At the r²SCAN level, N_O near the SiO2/GaN polar-face interfaces (SiO2/GaN interface #1 (Ga-polar, (0001)), 1.3 Å on the amorphous SiO2 side, bonded to 1Ga+1Si) (remark: one site in one model; the same calculation in HSE06 missed its lab check) shows an ε(0/-1) − E_VBM, GaN of 1.49 eV. According to TASK, a near-interface interstitial H atom in the HfO2-on-GaN(0001) stack (Ga-face (0001) GaN against a-HfO2, interface 1, 1.3 Å into the amorphous side, neighbours 1 O (charge +1) or 2 Hf (charge -1)) (remark: one site in one model; a metastable level in HSE06; includes a wider rearrangement of the stack; the H stays a proton, with its electrons on the stack's own atoms; not converged with the cell's size; the same calculation in HSE06 missed its lab check) has an ε(0/-1) − E_VBM, GaN of 1.35 eV. At the r²SCAN level, a Ga vacancy with added H near the interface of pseudomorphic Al0.25Ga0.75N on GaN(0001) (4.2 Å into the Al0.25Ga0.75N from interface 1, the Ga face, (0001), of GaN against Al0.25Ga0.75N) (remark: one site in one model; one charge is only metastable; the defect moves or rebonds away from this site; the same calculation in HSE06 missed its lab check) shows an ε(+4/+3) − E_VBM, GaN of -0.03 eV. At the HISS level, V_N near the Al0.5Ga0.5N/GaN(0001) interface, with the Al0.5Ga0.5N pseudomorphic (4.2 Å deep in GaN from interface 1, the Ga-polar (0001) face of GaN in contact with Al0.5Ga0.5N, 4-fold Ga coordinated) (remark: one site in one model; the same calculation in HSE06 missed its lab check) shows an ε(+3/+1) − E_VBM, GaN of 0.90 eV, an ε(+1/0) − E_VBM, GaN of 3.62 eV and an ε(0/-1) − E_VBM, GaN of 3.67 eV. According to HISS, interstitial O near the interface of Al2SiO5 on GaN(0001) (4.6 Å into the amorphous Al2SiO5 from interface 2, the N face, (000-1), of GaN against Al2SiO5, bonded to 2 Al + 1 O at charge 0, bonded to 2 Al at charge -2) (remark: one site in one model; includes a wider rearrangement of the stack; the defect moves or rebonds away from this site; its depth differs with its charge; the same calculation in HSE06 missed its lab check) has an ε(0/-2) − E_VBM, GaN of 1.63 eV. According to HSE06, C on Ga's site near the interface of Al2O3 on GaN(0001) (1.3 Å into the GaN from interface 1, the Ga face, (0001), of GaN against Al2O3) (remark: one site in one model; this method missed its lab check) has an ε(+1/0) − E_VBM, GaN of 2.67 eV. At the TASK level, nitrogen vacancy near the Si3N4/GaN(1-100) interface (interface 2, depth 2.5 Å into a-Si3N4, 3 silicon neighbors) (remark: one site in one model; one charge is only metastable; the glass itself may hold the carrier; the same calculation in HSE06 missed its lab check) shows an ε(+2/+1) − E_VBM, GaN of 0.17 eV.